DFT results

formula	space group	system	theory	remark	vacancy trapping energy of interstitial carbon neglecting zero-point energy (positive when trapping is favorable) [eV]	zero-point-corrected vacancy binding energy E_bind of interstitial C (ZPE from r2SCAN, positive when binding is favorable) [eV]
titanium diboride (TiB2)	#191	carbon trapped by the titanium vacancy, C coordinated to 3 B, host B in off-lattice positions	RPBE on rescaled r2SCAN geometries	not checked against measurements	3.45	3.49
Ta2N	P-31m	C trapped at a vacancy of N, the lowest of the inequivalent N sites, C next to 6 Ta	PBEsol on rescaled r2SCAN geometries	not checked against measurements; the lowest interstitial has a host atom off its site, which may take a high barrier to reach; in the undisturbed crystal it would dissolve less, bind to vacancies more strongly and perhaps move faster	2.13	2.13